Calculated properties

With optPBE-vdW, we obtain for Pd₂AlPb₃ (No. 42) (in the unit cell of Pd₂InPb₃) a density of states within about 0.2 eV of the Fermi level of 0.456 states/eV per atom.
With PBEsol, we obtain for Ag₂Sb₂MnSe₆ (No. 12) a longitudinal speed of sound in a polycrystal of 3.525 km/s, a transverse speed of sound in a polycrystal of 1.778 km/s and an elastic Debye temperature of 209.5 K.
With HSE06, we obtain for Zr₄PbSiN₂ (No. 10) (in the unit cell of Ti₄PbSiN₂) a calculated band gap of 0.00 eV.
Calculations on Mn4BC (P4/mbm) with PET-OMat-S (machine-learned potential) (remark: without LO-TO splitting) yield a top optical phonon of 632 cm⁻¹.